Computed values

Formula, System, Method, Remark, "H binding energy referenced to an interstitial site 7.0 Å inside the Si (Fermi energy at the CBM of Si, positive if favorable) [eV]"
"H-decorated N_Si near the interface of SiO2 on Si(001), interface model 2", "a-SiO2 side of interface 1, d = 0.8 Å", HSE06, one site in one model; includes a wider rearrangement of the stack; its depth differs with its charge; not checked against measurements, 3.02